Simulation summary

At the PBEsol level, the band of the Si-O stretch of OH bonded to Si (mixed with the motion of the slab's own bonds; the lower in wavenumber of 2 such; one mode per cell) at the reacting site before the step Hf-O-H* + SiMe3(NMe2) → Hf-O-SiMe3* + HNMe2 (earlier: HfCl4 binds at O-H and loses Cl as HCl, then H2O replaces the grafted group's Cl with OH, releasing HCl (three times)) on alpha-cristobalite SiO2 (101) surface carrying 4.9 × 10¹⁴ single silanols/cm² (computational cell 1.6 nm² in area) (remark: not checked against measurements; rough, from few k-points) shows an IR band intensity per simulation cell (sum over both field directions parallel to the surface) of 160 km/mol.